First-principles data

compound; case; method; remark; minimum Au–Au distance within the cluster [Å]; d_min(H_surf) [Å]; total Bader charge of the cluster [e]; cluster net spin magnetic moment from Hirshfeld analysis [Bohr magnetons]; energy to detach the cluster from the support with its shape held frozen (positive if bound) [eV]
Au_2/H:Si(100)-(2×1), each dimer atom singly H-capped; lowest form found, including any reaction with the surface; r2SCAN+rVV10; it reacts with the surface, and a lower structure may well be missing; 2.66; 1.64; -0.57; 0.0; 3.27